Calculated properties

GeLi<sub>4</sub>Na<sub>2</sub>S<sub>2</sub>Sb (I-4m2) by DFT (r2SCAN) -> optical transmission window width above the lowest-energy plasmon 0.00 eV, spectral width of the hyperbolic region 2.51 eV, chroma C* 14, L* 78, color coordinate a* -1, b* 14
Hf<sub>2</sub>MgN<sub>3</sub> (Immm) by DFT (r2SCAN) -> optical transmission window width above the lowest-energy plasmon 0.40 eV, spectral width of the hyperbolic region 0.80 eV, chroma C* 34, L* 61, color coordinate a* 10, b* 32
Bi<sub>2</sub>GaO<sub>5</sub> (C2/c) by DFT (r2SCAN) -> optical transmission window width above the lowest-energy plasmon 0.87 eV, spectral width of the hyperbolic region 0.23 eV, chroma C* 2, L* 45, color coordinate a* -2, b* 0.0
AlN<sub>8</sub>Ti<sub>7</sub> (Fm-3m) by DFT (r2SCAN) -> optical transmission window width above the lowest-energy plasmon 0.00 eV, spectral width of the hyperbolic region 0.00 eV, chroma C* 58, L* 83, color coordinate a* 1, b* 58
FHfRb<sub>2</sub>Te<sub>2</sub> (P-3m1) by r2SCAN+rVV10 -> optical transmission window width above the lowest-energy plasmon 0.00 eV, spectral width of the hyperbolic region 0.83 eV, chroma C* 12, L* 54, color coordinate a* 5, b* 11
Mg<sub>4</sub>NO<sub>5</sub>Ti<sub>2</sub> (P-3m1) by DFT (r2SCAN) -> optical transmission window width above the lowest-energy plasmon 0.00 eV, spectral width of the hyperbolic region 1.11 eV, chroma C* 26, L* 69, color coordinate a* 1, b* 26
Ba8O7 (R-3m) by DFT (r2SCAN) -> optical transmission window width above the lowest-energy plasmon 0.00 eV, spectral width of the hyperbolic region 0.00 eV, chroma C* 6, L* 34, color coordinate a* -1, b* -6
Th6AsS4 (C2/m) by DFT (r2SCAN) -> optical transmission window width above the lowest-energy plasmon 0.00 eV, spectral width of the hyperbolic region 0.00 eV, chroma C* 16, L* 82, color coordinate a* 1, b* 16
NdO<sub>4</sub>Sr<sub>3</sub> (Pm-3m) by DFT (r2SCAN) -> optical transmission window width above the lowest-energy plasmon 2.71 eV, spectral width of the hyperbolic region 0.00 eV, chroma C* 66, L* 45, color coordinate a* 38, b* 55
ClCu<sub>2</sub>S (P-3m1) by DFT (r2SCAN) -> optical transmission window width above the lowest-energy plasmon 0.15 eV, spectral width of the hyperbolic region 0.20 eV, chroma C* 11, L* 34, color coordinate a* 10, b* 4
F<sub>6</sub>Ni<sub>2</sub>Rb (Fd-3m) by DFT (r2SCAN) -> optical transmission window width above the lowest-energy plasmon 1.74 eV, spectral width of the hyperbolic region 0.00 eV, chroma C* 23, L* 11, color coordinate a* 3, b* -23
2H-S<sub>2</sub>Ta (P6<sub>3</sub>/mmc) by DFT (r2SCAN) -> optical transmission window width above the lowest-energy plasmon 0.74 eV, spectral width of the hyperbolic region 0.66 eV, chroma C* 9, L* 55, color coordinate a* 3, b* -8